With r2SCAN+rVV10, we obtain for monoclinic CuS$_{4}$SrTa (space group P2$_{1}$/m, no. 11) (remark: has imaginary modes) a most imaginary phonon frequency of -40 cm-1, a highest phonon frequency of 471 cm-1 and a highest longitudinal phonon frequency at gamma of 471 cm-1.